First-principles data

zincblende cadmium telluride, nearest-neighbor V(Te)–V(Te) pair, charge +2, atom: Cd with 3 Te at 2.74 to 2.78 Å, 3.6 Å from the defect | PBEsol ΔSCF on r2SCAN geometries (remark: such values missed their lab check, which had only other elements) | Cd 3d XPS chemical shift relative to the defect-free host 0.92 eV